DFT results

When Zn in place of one Ni atom in the top plane of the ferromagnetic Ni(111) surface is calculated with BEEF-vdW on rescaled rev-vdW-DF2 geometries (remark: the same calculation in rev-vdW-DF2 missed its lab check on pure metals), the substitution energy of Zn for Ni relative to solid Zn and ferromagnetic bulk Ni is -0.85 eV and the impurity segregation energy, E(this site) − E(same site type 4.0 Å deep) is -0.47 eV.
When the gas-phase reaction IrCl(cod) → IrCl + cod (cod: 1,5-cyclooctadiene) is calculated with a collision-limit estimate on CCSD(T)//PBE0-D3(BJ) (remark: not checked against measurements; spin-orbit coupling is treated only roughly), the upper limit of log10 k∞ (k∞ in s⁻¹) at 200 °C is -29.5, the upper limit of log10 k∞ (k∞ in s⁻¹) at 300 °C is -21.0 and the upper limit of log10 k∞ (k∞ in s⁻¹) at 400 °C is -15.0.